Computed values

Q: What does HSE06 give for phosphorus substituting for sulfur (site 1 of 3) in monoclinic MgS3Se3Zn5 (space group Pm, No. 6) (on 1 of 6 sublattice sites)?
A: The computed largest gap near EF is 2.231 eV and the computed electronic gap between occupied and empty levels is 0.000 eV.

Experiment gives GeMg2Se4 (orthorhombic, Pnma) a band gap of 2.02 eV (single crystal).
Q: What does RS-DDH give for tetragonal GeMg2Se4 (space group I-42m, No. 121)?
A: The computed largest gap near EF is 3.341 eV and the computed electronic gap between occupied and empty levels is 3.341 eV.

Q: What does HSE06 give for gallium substituting for zinc (site 1 of 3) in triclinic Cd3STe5Zn3 (space group P1, No. 1) (on 1 of 6 sublattice sites)?
A: The computed largest gap near EF is 1.189 eV and the computed electronic gap between occupied and empty levels is 0.000 eV.

Task: estimate the r2SCAN result for silicon substituting for boron in monoclinic Al2As6BGa3 (space group C2, No. 5) (doped with 25% silicon).
Answer: computed largest gap near EF 1.331 eV and computed electronic gap between occupied and empty levels 0.000 eV